Computed values

rev-vdW-DF2 predicts that CsCl-type ZrIr has an enthalpy of formation of -0.81 eV atom⁻¹.
DFT-r2SCAN gives wurtzite InN (space group P63mc) an enthalpy of formation of -0.08 eV atom⁻¹. As measured, it has a formation enthalpy of -4.8 kcal/mol (298 K).